First-principles data

In$_{2}$Al$_{2}$AsSb$_{3}$ (Pm)
functional: DFT (r2SCAN)
lattice constant a: 8.834 Å
lattice constant b: 4.414 Å
lattice constant c: 12.47 Å

HfZrS4 (P-3m1)
functional: PBE+D3(BJ)
lattice constant a: 3.625 Å
lattice constant c: 11.48 Å

SnGe5 (Imm2), As substituting for Ge (next to 2 Ge and 2 Sn), under +1.6% of biaxial strain in the (100) plane ({110} on the underlying cubic axes), 4% As
functional: DFT (PBEsol)
lattice constant a: 4.098 Å
lattice constant b: 12.55 Å
lattice constant c: 5.927 Å
mean distance from the doped site to its 4 nearest neighbours: 2.603 Å
change in volume per atom: 0.383 %

SnSiGe2 (P3m1)
functional: DFT (PBEsol)
lattice constant a: 4.117 Å
lattice constant c: 6.793 Å
density: 4.864 g/cm³
mean distance to the nearest neighbour: 2.475 Å
shortest distance between two atoms other than H: 2.422 Å